Relaxed structures from a DFT study of K on Al's site in InAlP2 (P-4m2)

They can include metastable forms and reference structures, such as a clean host or a free molecule. Learned potentials proposed many of the starting structures, and made any amorphous part.

A periodic cell (Al11In12KP24, charge +2), relaxed in HSE06 with forces of up to 0.16 eV/Å left:
48
Lattice="-4.0164 -8.0328 -5.6938 4.0164 -8.0328 5.6938 -8.0328 4.0164 5.6938" pbc="T T T"
K -3.384 -5.273 -2.747
Al -6.63 -6.02 -2.645
P -2.063 -12.079 -1.645
P -6.025 -8.007 -1.609
P -5.983 -4.011 -1.619
P -1.849 -8.134 -1.529
P -1.996 -3.364 -1.063
In -4.02 -7.961 -0.056
In -8.033 -4.144 -0.122
In -0.001 -15.559 0.088
In -4.133 -3.9 0.213
In 0.114 -3.879 0.181
P -4.002 -10.002 1.436
P -0.007 -10.28 1.487
P -8.003 -6.098 1.494
P -0.034 -6.05 1.496
P -4.015 -6.021 1.543
P 0.021 -1.708 1.538
P -7.917 -2.153 1.567
P -4.074 -1.865 1.636
P -9.653 -3.333 2.141
Al -5.996 -10.072 2.772
Al -2.017 -10.023 2.754
Al 1.946 -9.873 2.836
Al -10.019 -6.068 2.787
Al -6.038 -6.087 2.831
Al -2.006 -6.046 2.841
Al -1.989 -1.992 2.791
Al -6.003 -2.026 2.996
P -6.094 -12.021 4.134
P -6.068 -8.107 4.101
P -2.076 -8.072 4.135
P -5.988 -4.094 4.145
P -2.025 -4.008 4.078
P 2.011 -7.928 4.169
P -6.057 0.025 4.185
In -8.123 -8.422 5.563
In -0.035 -8.017 5.632
In -0.021 -3.97 5.602
In -4.113 -8.091 5.674
In -3.982 -4.083 5.68
In -4.019 -0.09 5.695
In -7.903 -4.13 5.761
P -0.238 -5.984 7.146
P -4.112 -6.09 7.23
P -4.017 -2.081 7.219
Al -6.069 -2.016 8.475
Al -2.167 -6.008 8.568

A periodic cell (Al11In12KP24, charge +1, net moment 1 μB), relaxed in HSE06 with forces of up to 0.13 eV/Å left:
48
Lattice="-4.0164 -8.0328 -5.6938 4.0164 -8.0328 5.6938 -8.0328 4.0164 5.6938" pbc="T T T"
K -3.839 -5.726 -2.754
Al -6.844 -5.965 -2.479
P -2.035 -12.07 -1.644
P -6.038 -7.963 -1.563
P -6.016 -3.975 -1.556
P -1.826 -8.129 -1.521
P -1.949 -3.928 -1.482
In -4.015 -11.979 -0.098
In -3.999 -7.924 -0.008
In -8.037 -4.08 -0.042
In -3.904 -3.875 0.07
In -0.034 -3.819 0.071
P -4.001 -9.989 1.443
P -0.007 -10.279 1.511
P -7.992 -6.068 1.529
P -4.001 -5.951 1.541
P -0.031 -5.989 1.48
P 0.025 -1.682 1.514
P -7.857 -2.085 1.596
P -4.027 -1.899 1.603
P -9.597 -3.203 2.206
Al -5.988 -10.044 2.782
Al -2.019 -10.025 2.768
Al -10.029 -6.049 2.786
Al -6.005 -6.04 2.846
Al -1.991 -6.021 2.837
Al 1.941 -6.034 2.79
Al -1.972 -1.937 2.792
Al 1.94 -10.039 2.937
Al -5.936 -2 3.001
P -6.04 -12.018 4.11
P -6.034 -8.072 4.106
P -2.051 -8.053 4.135
P 1.99 -7.973 4.12
P -2.006 -3.97 4.077
P -5.98 -4.057 4.176
P -6.041 0.046 4.208
In -8.081 -8.423 5.583
In -0.009 -8.024 5.642
In -8.038 -11.547 5.667
In -4.082 -8.044 5.692
In -3.959 -4.062 5.692
In -4.031 -0.067 5.743
In -7.904 -4.114 5.806
P -0.25 -5.966 7.134
P -4.13 -6.054 7.246
P -4.02 -2.068 7.242
Al -2.175 -6.015 8.553

A periodic cell (Al11In12KP24, net moment 2 μB), relaxed in HSE06:
48
Lattice="-4.0164 -8.0328 -5.6938 4.0164 -8.0328 5.6938 -8.0328 4.0164 5.6938" pbc="T T T"
Al -6.071 -6.028 -2.983
K -1.975 -6.016 -2.141
P -2.015 -12.124 -1.59
P -6.031 -8.014 -1.608
P -6.048 -4.051 -1.629
P -1.995 -8.718 -1.115
P -2.019 -3.319 -1.112
In -0.031 -15.992 -0.014
In -8.024 -3.966 -0.036
In -4.152 -8.1 0.065
In -4.185 -3.933 0.055
P -0.087 -14.054 1.51
P -8.007 -6.017 1.483
P -4.015 -6.015 1.492
P -0.001 -6.027 1.47
P -7.923 -2.002 1.469
P -4.055 -10.109 1.572
P 0.019 -10.126 1.553
P -3.968 -1.934 1.569
P 0.06 -1.92 1.575
Al -2.009 -10.047 2.826
Al -9.984 -6.176 2.776
Al -6.029 -6.047 2.818
Al -1.998 -6.023 2.784
Al -6.01 -1.979 2.758
Al -1.958 -2.008 2.833
Al -6.064 -10.066 2.851
P -6.053 -12.054 4.147
P -6.023 -8.044 4.117
P -2.007 -8.015 4.067
P 1.989 -7.965 4.105
P -6.003 -4.006 4.071
P -1.991 -4.029 4.089
P -6.037 0.012 4.1
In -0.024 -8.012 5.644
In -4.001 -4.02 5.63
In -4.016 0.006 5.634
In -8.039 -8.108 5.663
In -3.992 -8.079 5.653
In -7.878 -4.1 5.748
In 0 -4.043 5.657
In -7.909 0.093 5.769
P -4.035 -6.029 7.169
P -0.095 -6.028 7.209
P -4.014 -2.01 7.174
Al -2.07 -5.999 8.519
Al -6.011 -5.878 8.46
Al -6.016 -2.013 8.471

A periodic cell (Al11In12KP24, charge -1, net moment 1 μB), relaxed in HSE06:
48
Lattice="-4.0164 -8.0328 -5.6938 4.0164 -8.0328 5.6938 -8.0328 4.0164 5.6938" pbc="T T T"
Al -6.105 -6.004 -2.961
K -2.004 -6.607 -2.603
P -2.046 -12.156 -1.597
P -6.01 -7.994 -1.579
P -5.994 -4.042 -1.614
P -1.987 -3.91 -1.53
P -1.993 -8.887 -0.961
In -3.975 -3.931 -0.059
In -0.034 -12.049 -0.045
In -8.033 -7.98 -0.035
In -7.966 -3.928 -0.049
In -4.14 -8.069 0.121
P -0.228 -14.021 1.404
P -7.793 -1.938 1.407
P -8.02 -5.964 1.517
P -4.019 -5.967 1.508
P 0 -5.965 1.47
P -3.915 -1.971 1.55
P 0.059 -1.934 1.543
P -4.082 -10.1 1.609
P 0.026 -10.106 1.581
Al -2.012 -10.045 2.833
Al -10.018 -6.207 2.794
Al -6.023 -6.003 2.833
Al -1.991 -6.002 2.781
Al -1.933 -1.983 2.833
Al -5.94 -1.944 2.761
Al -6.08 -10.059 2.891
Al 2.014 -10.052 2.877
P -6.029 -8.01 4.127
P -1.993 -7.993 4.059
P 1.959 -8.026 4.073
P -6.018 -3.968 4.096
P -1.996 -4.004 4.105
P -6.026 0.032 4.129
P -6.051 -12.047 4.186
In -3.975 -7.999 5.644
In -0.015 -8.026 5.66
In 3.927 -7.974 5.65
In -4.006 -3.994 5.655
In -0.011 -4.032 5.683
In -8.055 0.107 5.651
In -7.886 -4.057 5.796
P -4.056 -5.993 7.201
P -0.121 -6.027 7.221
P -4.017 -1.977 7.196
Al -2.084 -5.993 8.536
Al -6.038 -2.055 8.474

A periodic cell (Al11In12KP24, charge -2), relaxed in HSE06:
48
Lattice="-4.0164 -8.0328 -5.6938 4.0164 -8.0328 5.6938 -8.0328 4.0164 5.6938" pbc="T T T"
Al -6.102 -5.994 -2.96
K -1.975 -6.668 -2.629
P -2.038 -12.202 -1.645
P -6.025 -7.979 -1.578
P -6.008 -4.013 -1.629
P -1.968 -3.953 -1.503
P -2.014 -9.004 -0.87
In -7.967 -3.952 -0.051
In -3.984 -3.924 -0.063
In -3.986 -11.999 -0.028
In -0.082 -12.007 -0.04
In -8.03 -7.987 -0.022
In -4.09 -8.038 0.069
P -0.224 -14.004 1.409
P -7.767 -1.943 1.381
P -8.026 -5.976 1.53
P -4.019 -5.955 1.509
P -0.003 -5.991 1.468
P -3.914 -1.948 1.534
P -4.123 -10.058 1.612
P 0.07 -10.079 1.595
P 0.058 -1.937 1.558
Al -2.013 -10.026 2.776
Al -6.02 -5.999 2.828
Al -1.989 -5.99 2.78
Al -1.939 -1.967 2.838
Al -5.931 -1.949 2.759
Al -6.091 -10.054 2.899
Al 2.023 -10.099 2.904
Al -10.022 -6.166 2.855
P -2.003 -7.99 4.05
P 1.97 -8.068 4.084
P -6.051 -8.001 4.139
P -6.019 -3.966 4.096
P -1.988 -3.994 4.107
P -6.017 0.031 4.126
P -6.06 -12.047 4.188
In -3.984 -7.991 5.635
In -4.005 -3.998 5.65
In -0.023 -7.996 5.651
In 3.928 -7.973 5.674
In -7.955 -4.061 5.744
In -8.035 0.096 5.68
P -4.048 -5.992 7.211
P -0.109 -5.988 7.205
P -4.03 -1.994 7.201
Al -2.066 -5.99 8.53
Al -6.054 -2.103 8.472

A periodic cell (Al11In12KP24, charge -1, net moment 1 μB), relaxed in HSE06:
48
Lattice="-4.0164 -8.0328 -5.6938 4.0164 -8.0328 5.6938 -8.0328 4.0164 5.6938" pbc="T T T"
Al -6.107 -6.01 -2.962
K -1.981 -6.542 -2.64
P -2.047 -12.136 -1.596
P -6.013 -7.994 -1.578
P -5.995 -4.048 -1.619
P -1.993 -3.868 -1.515
P -2 -8.833 -0.999
In -7.97 -3.937 -0.061
In -3.986 -3.923 -0.051
In -0.033 -12.055 -0.047
In -8.034 -7.983 -0.034
In -4.141 -8.053 0.117
P -0.245 -14.034 1.389
P -7.753 -1.945 1.379
P -8.017 -5.964 1.511
P -4.017 -5.957 1.513
P 0.002 -5.961 1.472
P 0.055 -1.931 1.538
P -4.072 -10.094 1.601
P 0.011 -10.098 1.566
P -3.916 -1.965 1.554
Al -2.013 -10.043 2.841
Al -10.019 -6.191 2.785
Al -6.022 -6.003 2.829
Al -1.987 -5.994 2.784
Al -1.933 -1.979 2.831
Al -5.934 -1.943 2.77
Al -6.073 -10.053 2.881
Al 1.999 -10.034 2.862
P -6.029 -8.009 4.123
P -1.991 -7.985 4.057
P 1.954 -8.016 4.065
P -6.011 -3.971 4.095
P -2.001 -3.998 4.106
P -6.026 0.039 4.127
P -6.052 -12.043 4.173
In -3.976 -7.998 5.639
In 3.926 -7.982 5.635
In -0.015 -8.026 5.659
In -4.007 -3.99 5.661
In -0.016 -4.033 5.683
In -8.051 0.106 5.653
In -7.89 -4.046 5.786
P -4.061 -5.995 7.198
P -0.123 -6.029 7.219
P -4.017 -1.974 7.2
Al -2.086 -5.991 8.528
Al -6.038 -2.037 8.477

A periodic cell (Al11In12KP24, charge +4), relaxed in HSE06 with forces of up to 0.14 eV/Å left:
48
Lattice="-4.0164 -8.0328 -5.6938 4.0164 -8.0328 5.6938 -8.0328 4.0164 5.6938" pbc="T T T"
Al -2.127 -10.398 -2.666
Al -6.46 -6.067 -2.722
K -2.623 -5.283 -2.57
P -5.765 -4.053 -1.762
P -1.903 -8.306 -1.561
P -2.079 -12.407 -1.471
P -6.124 -7.994 -1.483
P -2.04 -2.685 -1.063
In -7.916 -3.994 -0.497
In -4.055 -7.918 -0.052
In -4.111 -3.732 0.201
In -0.023 -3.737 0.21
In 0.184 -15.617 0.316
P -0.06 -10.287 1.357
P -4.006 -9.969 1.435
P -0.122 -6.053 1.444
P -7.896 -2.255 1.435
P -4.032 -5.923 1.479
P -8.201 -5.779 1.661
P -4.128 -1.812 1.741
P 0 -1.748 1.747
P -9.365 -3.843 2.003
Al -6.018 -10.009 2.743
Al -1.992 -10.022 2.707
Al -6.048 -5.954 2.844
Al -2.063 -6.047 2.84
Al -2.063 -1.975 2.898
Al -6.081 -2.012 2.974
P -6.118 -8.043 4.044
P -6.144 -11.989 4.08
P -2.054 -8.092 4.104
P -2.007 -4.02 4.083
P -5.996 -4.017 4.173
P -6.249 0.051 4.173
P 2.067 -8.448 4.502
In -4.131 -8.093 5.575
In -3.965 -3.999 5.629
In -4.227 0.004 5.65
In -8.043 -8.518 5.653
In -0.127 -8.001 5.729
In -7.967 -4.125 5.678
In -0.083 -3.983 5.682
P -4.051 -6.06 7.096
P -0.21 -5.97 7.218
P -4.068 -2.004 7.215
Al -6.093 -5.897 8.176
Al -6.134 -2.13 8.379
Al -2.188 -5.999 8.554

A periodic cell (Al11In12KP24, charge +3, net moment 1 μB), relaxed in DD-RSH-CAM:
48
Lattice="-4.0164 -8.0328 -5.6938 4.0164 -8.0328 5.6938 -8.0328 4.0164 5.6938" pbc="T T T"
Al -6.523 -6.031 -2.668
K -3.117 -5.102 -2.583
P -2.061 -12.153 -1.594
P -1.882 -8.132 -1.571
P -6.048 -8.012 -1.567
P -5.938 -4.015 -1.63
P -2.063 -2.803 -1.029
In -4.028 -7.949 -0.058
In -8.011 -4.17 -0.143
In 0.086 -15.629 0.211
In 0.019 -3.735 0.151
In -4.16 -3.767 0.256
P -0.08 -10.296 1.373
P -4.007 -9.994 1.443
P -0.091 -6.033 1.418
P -8.001 -6.114 1.507
P -3.989 -5.97 1.497
P -7.939 -2.161 1.55
P 0.05 -1.731 1.697
P -4.14 -1.832 1.783
P -9.68 -3.33 2.104
Al -2.019 -10.048 2.742
Al -5.988 -10.079 2.783
Al -9.975 -6.123 2.845
Al -6.017 -6.088 2.798
Al -2.018 -6.044 2.832
Al -2.012 -1.981 2.846
Al -6.087 -2.024 3.043
P -6.091 -12.032 4.123
P -6.067 -8.111 4.076
P -2.04 -8.084 4.084
P -5.993 -4.108 4.119
P -2.005 -4.02 4.058
P -6.128 0.028 4.209
P 2.021 -8.607 4.505
In -8.089 -8.511 5.58
In -4.084 -8.133 5.612
In -3.977 -4.108 5.612
In -0.054 -3.97 5.629
In -0.133 -8.039 5.739
In -7.931 -4.129 5.677
In -4.064 -0.084 5.685
P -4.042 -6.117 7.147
P -0.201 -5.963 7.187
P -4.009 -2.132 7.2
Al -6.099 -5.915 8.212
Al -6.081 -1.792 8.212
Al -2.155 -6.025 8.577

A periodic cell (Al11In12KP24, charge +2), relaxed in DD-RSH-CAM with forces of up to 0.15 eV/Å left:
48
Lattice="-4.0164 -8.0328 -5.6938 4.0164 -8.0328 5.6938 -8.0328 4.0164 5.6938" pbc="T T T"
Al -6.627 -6.019 -2.654
K -3.383 -5.273 -2.745
P -2.061 -12.079 -1.652
P -6.022 -8.004 -1.62
P -5.979 -4.013 -1.629
P -1.848 -8.131 -1.535
P -1.996 -3.361 -1.066
In -0.092 -12.434 -0.127
In -4.019 -7.958 -0.057
In -8.031 -4.141 -0.123
In 0 -15.559 0.097
In -4.136 -3.9 0.215
In 0.115 -3.88 0.182
P -4.002 -10.001 1.441
P -0.007 -10.283 1.495
P -8.004 -6.097 1.498
P -0.035 -6.053 1.501
P 0.02 -1.707 1.544
P -4.015 -6.022 1.551
P -7.921 -2.151 1.576
P -4.075 -1.862 1.643
P -9.657 -3.334 2.137
Al -5.995 -10.073 2.774
Al -2.017 -10.023 2.754
Al 1.946 -9.872 2.838
Al -10.018 -6.067 2.788
Al -6.039 -6.088 2.831
Al -2.006 -6.047 2.843
Al 1.963 -6.032 2.782
Al -1.989 -1.992 2.79
Al -6.004 -2.026 2.997
P -6.098 -12.021 4.131
P -6.07 -8.106 4.096
P -2.077 -8.073 4.131
P -5.987 -4.095 4.138
P -2.025 -4.008 4.072
P 2.018 -7.927 4.166
P -6.055 0.026 4.178
In -0.033 -8.019 5.629
In -0.019 -3.969 5.601
In -4.116 -8.094 5.675
In -3.981 -4.084 5.68
In -4.016 -0.092 5.694
In -7.901 -4.133 5.761
P -0.244 -5.985 7.147
P -4.115 -6.092 7.236
P -4.017 -2.083 7.226
Al -2.17 -6.008 8.568

A periodic cell (Al11In12KP24, charge +1, net moment 1 μB), relaxed in DD-RSH-CAM with forces of up to 0.13 eV/Å left:
48
Lattice="-4.0164 -8.0328 -5.6938 4.0164 -8.0328 5.6938 -8.0328 4.0164 5.6938" pbc="T T T"
K -3.843 -5.732 -2.751
Al -6.846 -5.964 -2.484
P -2.031 -12.07 -1.649
P -6.036 -7.96 -1.572
P -6.012 -3.976 -1.565
P -1.827 -8.127 -1.527
P -1.945 -3.937 -1.495
In -4.013 -11.977 -0.1
In -3.998 -7.922 -0.008
In -8.034 -4.078 -0.042
In -3.901 -3.875 0.067
In -0.033 -3.818 0.071
P -4.003 -9.988 1.449
P -0.009 -10.278 1.52
P -7.991 -6.068 1.535
P -0.031 -5.988 1.486
P -4.001 -5.949 1.548
P 0.025 -1.681 1.521
P -7.861 -2.083 1.605
P -4.028 -1.899 1.608
P -9.6 -3.207 2.201
Al -5.989 -10.045 2.783
Al -2.022 -10.023 2.769
Al -10.027 -6.049 2.787
Al -6.005 -6.04 2.847
Al -1.992 -6.021 2.837
Al 1.942 -6.036 2.791
Al -1.973 -1.936 2.792
Al 1.94 -10.04 2.94
Al -5.938 -2 3.001
P -6.039 -12.019 4.106
P -6.036 -8.071 4.102
P -2.052 -8.052 4.13
P 1.996 -7.974 4.118
P -2.006 -3.969 4.07
P -5.979 -4.057 4.171
P -6.039 0.046 4.203
In -8.081 -8.417 5.59
In -0.008 -8.024 5.641
In -8.033 -11.549 5.675
In -4.084 -8.046 5.693
In -3.958 -4.063 5.691
In -4.027 -0.068 5.743
In -7.904 -4.113 5.807
P -0.257 -5.965 7.135
P -4.02 -2.07 7.248
P -4.133 -6.055 7.252
Al -2.178 -6.015 8.553

A periodic cell (Al11In12KP24, net moment 2 μB), relaxed in DD-RSH-CAM:
48
Lattice="-4.0164 -8.0328 -5.6938 4.0164 -8.0328 5.6938 -8.0328 4.0164 5.6938" pbc="T T T"
Al -6.071 -6.028 -2.985
K -1.975 -6.016 -2.131
P -2.014 -12.125 -1.596
P -6.031 -8.013 -1.617
P -6.051 -4.052 -1.637
P -1.995 -8.72 -1.118
P -2.02 -3.316 -1.115
In -0.031 -15.991 -0.012
In -8.025 -3.965 -0.036
In -4.154 -8.099 0.064
In -4.188 -3.933 0.054
P -0.08 -14.054 1.522
P -8.006 -6.016 1.487
P -4.015 -6.015 1.497
P -0.002 -6.027 1.475
P -7.931 -2.002 1.481
P -4.055 -10.109 1.578
P 0.018 -10.128 1.558
P -3.966 -1.934 1.575
P 0.061 -1.918 1.581
Al -2.009 -10.046 2.826
Al -9.983 -6.176 2.776
Al -6.028 -6.047 2.818
Al -1.998 -6.023 2.784
Al -6.01 -1.978 2.756
Al -1.956 -2.009 2.833
Al -6.064 -10.066 2.851
P -6.054 -12.054 4.143
P -6.023 -8.044 4.112
P -2.008 -8.015 4.061
P 1.99 -7.964 4.099
P -6.002 -4.005 4.062
P -1.99 -4.029 4.084
P -6.037 0.012 4.092
In -0.023 -8.013 5.643
In -4.001 -4.02 5.629
In -4.016 0.006 5.632
In -8.039 -8.109 5.663
In -3.992 -8.08 5.654
In -7.876 -4.101 5.746
In 0.001 -4.042 5.657
In -7.907 0.094 5.768
P -4.036 -6.029 7.174
P -0.097 -6.028 7.214
P -4.014 -2.009 7.179
Al -2.071 -5.999 8.519
Al -6.012 -5.878 8.46
Al -6.016 -2.013 8.469

A periodic cell (Al11In12KP24, charge -1, net moment 1 μB), relaxed in DD-RSH-CAM:
48
Lattice="-4.0164 -8.0328 -5.6938 4.0164 -8.0328 5.6938 -8.0328 4.0164 5.6938" pbc="T T T"
Al -6.106 -6.004 -2.963
K -2.005 -6.616 -2.596
P -2.045 -12.159 -1.604
P -6.009 -7.992 -1.586
P -5.994 -4.042 -1.621
P -1.988 -3.918 -1.545
P -1.992 -8.898 -0.958
In -3.974 -3.93 -0.062
In -0.034 -12.047 -0.046
In -8.032 -7.979 -0.036
In -7.965 -3.926 -0.048
In -4.14 -8.067 0.12
P -0.222 -14.018 1.415
P -7.8 -1.937 1.42
P -8.02 -5.962 1.522
P -4.019 -5.963 1.513
P -0.001 -5.961 1.473
P 0.061 -1.933 1.548
P -4.083 -10.099 1.616
P 0.026 -10.107 1.587
P -3.913 -1.973 1.555
Al -2.012 -10.045 2.833
Al -10.017 -6.208 2.795
Al -6.023 -6.003 2.833
Al -1.991 -6.002 2.781
Al -1.93 -1.983 2.834
Al -5.939 -1.944 2.76
Al -6.08 -10.06 2.893
Al 2.013 -10.053 2.878
P -6.028 -8.01 4.121
P -1.993 -7.993 4.053
P 1.959 -8.026 4.067
P -6.018 -3.966 4.088
P -1.995 -4.005 4.099
P -6.027 0.032 4.123
P -6.051 -12.047 4.183
In -3.975 -7.998 5.645
In -8.057 0.109 5.648
In -0.016 -8.027 5.66
In 3.926 -7.972 5.651
In -4.006 -3.993 5.654
In -0.009 -4.03 5.683
In -7.885 -4.055 5.795
P -4.058 -5.992 7.207
P -0.123 -6.027 7.226
P -4.017 -1.977 7.2
Al -2.085 -5.993 8.537
Al -6.038 -2.057 8.472

A periodic cell (Al11In12KP24, charge -2), relaxed in DD-RSH-CAM:
48
Lattice="-4.0164 -8.0328 -5.6938 4.0164 -8.0328 5.6938 -8.0328 4.0164 5.6938" pbc="T T T"
Al -6.104 -5.994 -2.963
K -1.976 -6.678 -2.623
P -2.036 -12.205 -1.655
P -6.024 -7.977 -1.586
P -6.007 -4.014 -1.637
P -1.969 -3.964 -1.518
P -2.014 -9.017 -0.866
In -7.965 -3.95 -0.051
In -3.983 -3.922 -0.066
In -3.982 -11.995 -0.028
In -0.084 -12.003 -0.041
In -8.029 -7.986 -0.022
In -4.092 -8.036 0.069
P -0.218 -14 1.42
P -7.773 -1.942 1.392
P -8.026 -5.974 1.535
P -4.019 -5.951 1.514
P -0.004 -5.988 1.47
P -3.912 -1.949 1.54
P -4.125 -10.055 1.619
P 0.071 -10.078 1.603
P 0.06 -1.936 1.564
Al -2.014 -10.025 2.776
Al -6.02 -5.999 2.828
Al -1.988 -5.99 2.78
Al -1.937 -1.968 2.838
Al -5.93 -1.947 2.759
Al -6.093 -10.055 2.902
Al 2.023 -10.101 2.906
Al -10.021 -6.168 2.855
P -2.003 -7.989 4.044
P 1.97 -8.069 4.078
P -6.053 -8 4.135
P -6.019 -3.965 4.089
P -1.986 -3.994 4.103
P -6.018 0.032 4.12
P -6.061 -12.048 4.186
In -3.984 -7.99 5.635
In -4.005 -3.998 5.649
In -0.023 -7.995 5.652
In 3.927 -7.97 5.675
In -7.952 -4.061 5.744
In -8.038 0.099 5.677
P -4.05 -5.992 7.218
P -0.112 -5.985 7.208
P -4.03 -1.994 7.205
Al -2.067 -5.99 8.531
Al -6.055 -2.107 8.469

A periodic cell (Al11In12KP24, charge -1, net moment 1 μB), relaxed in DD-RSH-CAM:
48
Lattice="-4.0164 -8.0328 -5.6938 4.0164 -8.0328 5.6938 -8.0328 4.0164 5.6938" pbc="T T T"
Al -6.108 -6.01 -2.963
K -1.982 -6.551 -2.633
P -2.047 -12.138 -1.603
P -6.013 -7.993 -1.585
P -5.995 -4.048 -1.626
P -1.994 -3.875 -1.529
P -2 -8.842 -0.997
In -7.968 -3.936 -0.061
In -3.986 -3.923 -0.053
In -0.034 -12.053 -0.048
In -8.034 -7.982 -0.035
In -4.142 -8.051 0.117
P -0.24 -14.032 1.399
P -7.758 -1.944 1.391
P -8.017 -5.962 1.517
P -4.017 -5.954 1.519
P 0.001 -5.958 1.475
P 0.057 -1.93 1.543
P -4.073 -10.093 1.607
P 0.011 -10.099 1.573
P -3.914 -1.966 1.56
Al -2.013 -10.043 2.84
Al -10.018 -6.19 2.786
Al -6.022 -6.002 2.83
Al -1.986 -5.994 2.784
Al -1.931 -1.98 2.831
Al -5.933 -1.942 2.77
Al -6.073 -10.053 2.882
Al 1.999 -10.034 2.863
P -6.029 -8.009 4.118
P -1.991 -7.985 4.051
P 1.953 -8.015 4.059
P -6.011 -3.97 4.087
P -2 -3.998 4.101
P -6.026 0.039 4.121
P -6.052 -12.044 4.17
In -3.976 -7.997 5.639
In 3.925 -7.981 5.636
In -0.015 -8.026 5.66
In -4.007 -3.99 5.659
In -0.014 -4.032 5.683
In -8.054 0.108 5.65
In -7.888 -4.044 5.786
P -4.063 -5.994 7.204
P -0.125 -6.029 7.224
P -4.017 -1.974 7.205
Al -2.088 -5.99 8.529
Al -6.038 -2.038 8.475

A periodic cell (Al11In12KP24, charge +4), relaxed in DD-RSH-CAM with forces of up to 0.12 eV/Å left:
48
Lattice="-4.0164 -8.0328 -5.6938 4.0164 -8.0328 5.6938 -8.0328 4.0164 5.6938" pbc="T T T"
In -3.827 -7.588 -5.369
Al -2.126 -10.401 -2.662
Al -6.452 -6.071 -2.731
K -2.614 -5.278 -2.563
P -5.755 -4.057 -1.776
P -1.904 -8.304 -1.568
P -2.077 -12.411 -1.472
P -6.127 -7.995 -1.489
P -2.042 -2.678 -1.065
In -7.911 -4.003 -0.5
In -4.056 -7.915 -0.056
In -4.116 -3.728 0.202
In -0.026 -3.74 0.211
P -0.06 -10.285 1.362
P -4.006 -9.966 1.441
P -7.901 -2.256 1.439
P -0.123 -6.057 1.453
P -4.032 -5.922 1.484
P -8.204 -5.782 1.664
P -4.13 -1.806 1.748
P -0.001 -1.751 1.757
P -9.37 -3.844 1.998
Al -6.019 -10.008 2.743
Al -1.993 -10.022 2.707
Al -6.049 -5.953 2.841
Al -2.065 -6.05 2.841
Al -2.066 -1.976 2.9
Al -6.085 -2.011 2.972
P -6.122 -8.041 4.036
P -6.148 -11.988 4.075
P -2.053 -8.094 4.099
P -2.005 -4.022 4.076
P -5.993 -4.016 4.165
P -6.254 0.049 4.167
P 2.077 -8.443 4.499
In -4.134 -8.098 5.574
In -3.962 -3.998 5.629
In -8.041 -8.515 5.661
In -0.124 -7.996 5.726
In -7.965 -4.124 5.675
In -0.083 -3.981 5.683
In -4.231 0.011 5.653
P -4.05 -6.063 7.099
P -0.213 -5.967 7.226
P -4.07 -2.004 7.221
Al -6.091 -5.894 8.174
Al -6.134 -2.137 8.383
Al -2.191 -6 8.557

A periodic cell (Al11In12KP24, charge +1, net moment 1 μB), relaxed in HSE06 with forces of up to 0.11 eV/Å left:
48
Lattice="-4.0164 -8.0328 -5.6938 4.0164 -8.0328 5.6938 -8.0328 4.0164 5.6938" pbc="T T T"
Al -6.203 -6.025 -2.846
K -2.523 -6.019 -2.506
P -2.021 -12.094 -1.597
P -5.981 -8.021 -1.566
P -5.99 -4.035 -1.572
P -1.953 -8.603 -1.166
P -1.962 -3.437 -1.172
In -8.005 -8.021 -0.026
In -7.978 -3.951 0.029
In -4.087 -8.087 0.109
In -4.097 -3.943 0.101
P -0.604 -14.047 1.095
P -7.967 -6.018 1.515
P -3.972 -6.015 1.535
P 0.032 -6.029 1.531
P -4.018 -10.107 1.593
P 0.032 -10.102 1.56
P -8.001 -2 1.57
P -3.982 -1.936 1.598
P 0.065 -1.948 1.589
Al -1.983 -10.051 2.844
Al -9.96 -6.136 2.777
Al -5.986 -6.029 2.841
Al -1.966 -6.029 2.834
Al -6.034 -1.98 2.801
Al -1.961 -2.004 2.845
Al -6.038 -10.062 2.853
P -5.969 -12.054 4.143
P -5.947 -8.044 4.115
P -1.984 -8.036 4.101
P 1.994 -8.001 4.097
P -5.974 -4.002 4.098
P -1.972 -4.016 4.106
P -5.997 0.012 4.127
In -7.992 -7.933 5.552
In -3.976 -4.016 5.649
In -3.95 -8.099 5.706
In 0.002 -8.034 5.665
In -7.862 -4.044 5.748
In 0.009 -4.024 5.673
In -7.885 0.035 5.772
P -4.008 -6.025 7.184
P -0.115 -6.028 7.199
P -3.983 -2.01 7.195
Al -2.061 -6.014 8.537
Al -5.984 -5.92 8.453
Al -5.974 -2.014 8.493
In -3.993 -4.118 11.272

A periodic cell (Al11In12KP24, charge +1, net moment 1 μB), relaxed in DD-RSH-CAM with forces of up to 0.14 eV/Å left:
48
Lattice="-4.0164 -8.0328 -5.6938 4.0164 -8.0328 5.6938 -8.0328 4.0164 5.6938" pbc="T T T"
Al -6.209 -6.024 -2.849
K -2.548 -6.01 -2.498
P -2.016 -12.095 -1.6
P -5.977 -8.019 -1.574
P -5.989 -4.036 -1.579
P -1.951 -8.603 -1.176
P -1.961 -3.432 -1.174
In -8.004 -8.022 -0.029
In -7.977 -3.948 0.031
In -4.085 -8.09 0.109
In -4.098 -3.941 0.102
P -0.612 -14.045 1.094
P -7.963 -6.019 1.517
P -3.969 -6.015 1.538
P 0.034 -6.031 1.539
P -4.019 -10.108 1.6
P 0.031 -10.097 1.561
P -8.016 -2.002 1.588
P 0.068 -1.95 1.598
P -3.983 -1.933 1.604
Al -1.982 -10.05 2.843
Al -9.954 -6.137 2.777
Al -5.983 -6.032 2.841
Al -1.966 -6.031 2.834
Al -6.037 -1.981 2.801
Al -1.96 -2.004 2.844
Al -6.038 -10.064 2.854
P -5.967 -12.055 4.14
P -5.944 -8.046 4.109
P -1.984 -8.038 4.098
P 1.997 -8.001 4.093
P -5.97 -4.002 4.089
P -1.969 -4.016 4.098
P -5.997 0.011 4.12
In -7.988 -7.93 5.553
In -3.973 -4.018 5.646
In -3.949 -8.104 5.709
In 0.004 -8.032 5.664
In -7.86 -4.039 5.742
In 0.012 -4.024 5.672
In -7.883 0.033 5.773
P -4.012 -6.026 7.187
P -0.124 -6.027 7.203
P -3.982 -2.011 7.199
Al -2.067 -6.014 8.537
Al -5.986 -5.918 8.452
Al -5.971 -2.014 8.494
In -3.989 -4.123 11.275
